First-principles data

1. rutile-type TiO2–SiO2 superlattice with (001) interfaces, layers alternately 7 and 1 cation planes thick, stress-free, space group C2/m, a ≤ b in the ideal rutile setting, mechanically clamped single-domain response at 0 K: PBEsol (remark: the same calculation in r2SCAN+rVV10 missed its lab check; undoped rutile TiO2 comes out much too soft) mean static permittivity 127, static permittivity normal to the layers 161, static permittivity along a 110, static permittivity along b 110, static permittivity along c 161
2. Hf0.5Zr0.5O2 in the tetragonal P42/nmc structure with Ga replacing 6.25% of the cations, charge-balanced by vacancies on 1.56% of the O sites, coherent with the (001) plane of the polar phase at -2% biaxial strain, in its own most stable orientation, one SQS supercell (Hf15Zr15Ga2O63): r²SCAN (remark: the same calculation in r2SCAN+rVV10 missed its lab check; the tetragonal cell is distorted, and is tetragonal only on average) mean static permittivity (at fixed strain) 34.4, static permittivity normal to the film (at fixed strain, with its fourfold axis along the film's normal) 19.0, lowest principal static permittivity (at fixed strain) 19.0, middle principal static permittivity (at fixed strain) 35.2, highest principal static permittivity (at fixed strain) 48.9
3. monoclinic (P21/c) ZrO2 with Y on 12.5% of the cation sites and compensating vacancies on 3.12% of the O sites, with the dopants filling adjacent cation planes in turn, normal to the polar phase's a axis, stress-free, Zr28Y4O62 cell: r2SCAN+rVV10 mean static permittivity (at fixed strain) 19.0, mean optical permittivity 4.70, lowest principal static permittivity (at fixed strain) 16.0, middle principal static permittivity (at fixed strain) 19.9, highest principal static permittivity (at fixed strain) 21.2
4. Al-substituted rutile TiO2 (16-f.u. supercell, 2 Al_Ti, 1 oxygen vacancy), lowest-energy configuration found, (001) film under +1% biaxial strain, space group Cm, ideal rutile axes with a ≤ b, single domain at 0 K and constant strain: r2SCAN+rVV10 with PBEsol's Born charges and ε∞ (remark: this method missed its lab check; the rutile cell can't hold a distortion that may lower it; a very soft mode makes the permittivity uncertain normal to the film; functionals disagree over twofold along one direction; functionals disagree on whether it's polar; the cell is polar, so this may be a frozen ferroelectric's response; undoped rutile TiO2 comes out much too soft) mean static permittivity 355, static permittivity normal to the film 780, static permittivity along a 144, static permittivity along b 144, static permittivity along c 780
5. polar orthorhombic (Pca21) HfO2 with Te on 6.25% of the cation sites, relaxed lattice parameters and positions (zero stress), one Hf30Te2O64 SQS, no configurational averaging: r2SCAN+rVV10 mean static permittivity (at fixed strain) 22.2, static permittivity along the long axis a (at fixed strain) 20.7, static permittivity along b (at fixed strain) 24.0, static permittivity along the polar axis c (at fixed strain) 22.0
6. Sr-substituted polar orthorhombic ZrO2 with Sr on 3.12% of cation sites and 1.56% of the O sites vacant to compensate it, (111) thin film under +2% biaxial strain, one quasirandom Zr31SrO63 supercell: LDA (remark: not checked against measurements) mean static permittivity (at fixed strain) 27.5, static permittivity normal to the film (at fixed strain) 27.2, mean optical permittivity 5.42, static permittivity along the long axis a (at fixed strain) 22.9, static permittivity along b (at fixed strain) 28.9, static permittivity along the polar axis c (at fixed strain) 30.7
7. Tb-substituted polar orthorhombic ZrO2 with Tb on 6.25% of cation sites and 1.56% of the O sites vacant to compensate it, relaxed lattice parameters and positions (zero stress), one Zr30Tb2O63 SQS, no configurational averaging: r2SCAN+rVV10 mean static permittivity (at fixed strain) 26.3, static permittivity along the long axis a (at fixed strain) 21.2, static permittivity along b (at fixed strain) 26.7, static permittivity along the polar axis c (at fixed strain) 30.9
8. Ca-doped m-Hf0.5Zr0.5O2 (P21/c), 6.25 cat% Ca, with 3.12% compensating O vacancies, coherent with the (001) plane of the polar phase at +2% biaxial strain, in its own most stable orientation, one SQS supercell (Hf15Zr15Ca2O62): r²SCAN (remark: not checked against measurements) mean static permittivity (at fixed strain) 18.4, static permittivity normal to the film (at fixed strain, with its long axis in the film's plane and its twofold axis in the film's plane) 20.4, mean optical permittivity 4.56, lowest principal static permittivity (at fixed strain) 15.8, middle principal static permittivity (at fixed strain) 18.9, highest principal static permittivity (at fixed strain) 20.5
9. ZrO2 (polar orthorhombic, Pca2_1) with Ce on 12.5% of cation sites, dopants filling adjacent cation planes in turn, the planes perpendicular to the orthorhombic c axis of the polar phase, no external stress, supercell composition Zr28Ce4O64: r²SCAN mean static permittivity (at fixed strain) 29.5, static permittivity along the long axis a (at fixed strain) 24.1, static permittivity along b (at fixed strain) 30.3, static permittivity along the polar axis c (at fixed strain) 34.1
10. ZrO2 in the tetragonal P42/nmc structure with Bi replacing 18.8% of the cations, charge-balanced by vacancies on 4.69% of the O sites, relaxed lattice parameters and positions (zero stress), one Zr26Bi6O61 SQS, no configurational averaging: PBEsol (remark: the same calculation in r2SCAN+rVV10 missed its lab check; the tetragonal cell is distorted, and is tetragonal only on average; the cell is held, and may deform if free) mean static permittivity (at fixed strain) 42.9, lowest principal static permittivity (at fixed strain) 32.3, middle principal static permittivity (at fixed strain) 44.2, highest principal static permittivity (at fixed strain) 52.2
11. polar orthorhombic (Pca21) HfO2 with Al on 6.25% of the cation sites, Si on 3.12% of the cation sites and compensating vacancies on 1.56% of the O sites, stress-free, one quasi-random Hf29Al2SiO63 cell: HSE06 (remark: the polar phase is strongly distorted) mean static permittivity (at fixed strain) 25.4, static permittivity along the long axis a (at fixed strain) 18.5, static permittivity along b (at fixed strain) 25.7, static permittivity along the polar axis c (at fixed strain) 32.1
12. rutile TiO2, (001) film clamped to the lattice of RuO2, space group P42/mnm, the ideal rutile cell's axes a ≤ b, single domain at 0 K and fixed strain: PBEsol (remark: the same calculation in r2SCAN+rVV10 missed its lab check; undoped rutile TiO2 comes out much too soft) mean static permittivity 265, static permittivity normal to the film 388, static permittivity along a 203, static permittivity along b 203, static permittivity along c 388
13. monoclinic (P21/c) ZrO2 with Ca on 6.25% of the cation sites and compensating vacancies on 3.12% of the O sites, clamped to the polar phase's (111) plane at +2% biaxial strain, in its own lowest orientation, one quasi-random Zr30Ca2O62 cell: PBEsol (remark: not checked against measurements) mean static permittivity (at fixed strain) 21.7, static permittivity normal to the film (at fixed strain, with its long axis at about 55° to the film's normal, its twofold axis at about 55° to the film's normal and the normal within its obtuse angle) 22.0, mean optical permittivity 5.31, lowest principal static permittivity (at fixed strain) 18.7, middle principal static permittivity (at fixed strain) 22.7, highest principal static permittivity (at fixed strain) 23.7
14. ZrO2 with the monoclinic P21/c structure and 37.5% cationic substitution by Ti, relaxed lattice parameters and positions (zero stress), one Zr20Ti12O64 SQS, no configurational averaging: r²SCAN mean static permittivity (at fixed strain) 25.7, lowest principal static permittivity (at fixed strain) 18.7, middle principal static permittivity (at fixed strain) 25.7, highest principal static permittivity (at fixed strain) 32.8
15. polar orthorhombic (Pca21) HfO2 with Ba on 6.25% of the cation sites and compensating vacancies on 3.12% of the O sites, (001) film at 0% biaxial strain, one quasi-random Hf30Ba2O62 cell: LDA (remark: not checked against measurements) mean static permittivity (at fixed strain) 21.7, static permittivity normal to the film (at fixed strain) 22.9, mean optical permittivity 5.11, static permittivity along the long axis a (at fixed strain) 20.0, static permittivity along b (at fixed strain) 22.2, static permittivity along the polar axis c (at fixed strain) 22.9
16. tetragonal (P42/nmc) Hf0.5Zr0.5O2 with Co on 6.25% of the cation sites and compensating vacancies on 3.12% of the O sites, stress-free, one quasi-random Hf15Zr15Co2O62 cell: r²SCAN (remark: the same calculation in r2SCAN+rVV10 missed its lab check; the tetragonal cell is distorted, and is tetragonal only on average) mean static permittivity (at fixed strain) 43.6, lowest principal static permittivity (at fixed strain) 20.2, middle principal static permittivity (at fixed strain) 38.5, highest principal static permittivity (at fixed strain) 72.1
17. anatase cell of 8 TiO2 units in which phosphorus replaces 2 of the titanium atoms and nitrogen replaces 2 of the oxygen atoms, space group P21, lowest-energy configuration sampled, fully relaxed at zero pressure, a ≤ b in the parent anatase frame, single domain, strain held fixed, 0 K: r2SCAN+rVV10 with PBEsol's Born charges and ε∞ (remark: this method missed its lab check) mean static permittivity 23.4, static permittivity along a 27.2, static permittivity along b 27.2, static permittivity along c 15.8
18. tetragonal P42/nmc phase of HfO2 with Si on 3.12% of the cation sublattice and charge-uncompensated vacancies on 1.56% of the O sublattice, relaxed lattice parameters and positions (zero stress), one Hf31SiO63 SQS, no configurational averaging: HSE06 (remark: the same calculation in r2SCAN+rVV10 missed its lab check; the tetragonal cell is distorted, and is tetragonal only on average; the cell is held, and may deform if free; linear only in small fields; functionals disagree widely) mean static permittivity (at fixed strain) 29.5, lowest principal static permittivity (at fixed strain) 18.3, middle principal static permittivity (at fixed strain) 32.2, highest principal static permittivity (at fixed strain) 38.0
19. Ca-doped m-HfO2 (P21/c), 6.25 cat% Ca, with 3.12% compensating O vacancies, coherent with the (111) plane of the polar phase at +2% biaxial strain, in its own most stable orientation, one SQS supercell (Hf30Ca2O62): LDA (remark: not checked against measurements) mean static permittivity (at fixed strain) 17.8, static permittivity normal to the film (at fixed strain, with its long axis at about 55° to the film's normal, its twofold axis at about 55° to the film's normal and the normal within its obtuse angle) 18.1, mean optical permittivity 4.99, lowest principal static permittivity (at fixed strain) 15.3, middle principal static permittivity (at fixed strain) 18.6, highest principal static permittivity (at fixed strain) 19.7
20. ZrO2 in the tetragonal P42/nmc structure with Be replacing 3.12% of the cations, charge-balanced by vacancies on 1.56% of the O sites, coherent with the (111) plane of the polar phase at -2% biaxial strain, in its own most stable orientation, one SQS supercell (Zr31BeO63): PBEsol (remark: the same calculation in r2SCAN+rVV10 missed its lab check; linear only in small fields) mean static permittivity (at fixed strain) 43.0, static permittivity normal to the film (at fixed strain, with its fourfold axis at about 55° to the film's normal) 52.2, lowest principal static permittivity (at fixed strain) 21.1, middle principal static permittivity (at fixed strain) 41.8, highest principal static permittivity (at fixed strain) 66.2
21. Sc-substituted polar orthorhombic HfO2 with Sc on 6.25% of cation sites and 1.56% of the O sites vacant to compensate it, (111) thin film under -2% biaxial strain, one quasirandom Hf30Sc2O63 supercell: r²SCAN (remark: not checked against measurements) mean static permittivity (at fixed strain) 20.2, static permittivity normal to the film (at fixed strain) 21.3, mean optical permittivity 4.69, static permittivity along the long axis a (at fixed strain) 18.1, static permittivity along b (at fixed strain) 21.3, static permittivity along the polar axis c (at fixed strain) 21.3
22. polar orthorhombic (Pca21) HfO2 with Sc on 12.5% of the cation sites and compensating vacancies on 3.12% of the O sites, (111) film at +2% biaxial strain, one quasi-random Hf28Sc4O62 cell: r2SCAN+rVV10 (remark: not checked against measurements) mean static permittivity (at fixed strain) 23.3, static permittivity normal to the film (at fixed strain) 22.1, mean optical permittivity 4.65, static permittivity along the long axis a (at fixed strain) 20.4, static permittivity along b (at fixed strain) 23.4, static permittivity along the polar axis c (at fixed strain) 26.2
23. polar orthorhombic (Pca21) ZrO2 with C on 3.12% of the cation sites, relaxed lattice parameters and positions (zero stress), one Zr31CO64 SQS, no configurational averaging: PBEsol mean static permittivity (at fixed strain) 25.5, static permittivity along the long axis a (at fixed strain) 22.2, static permittivity along b (at fixed strain) 26.8, static permittivity along the polar axis c (at fixed strain) 27.4
24. rutile TiO2, (100) film strained 25% of the way to the lattice of SnO2, space group Pnn2, the ideal rutile cell's axes, single domain at 0 K and fixed strain: PBEsol (remark: the same calculation in r2SCAN+rVV10 missed its lab check; functionals disagree on how polar it is; the cell is polar, so this may be a frozen ferroelectric's response; undoped rutile TiO2 comes out much too soft) mean static permittivity 161, static permittivity normal to the film 150, static permittivity along a 150, static permittivity along b 193, static permittivity along c 139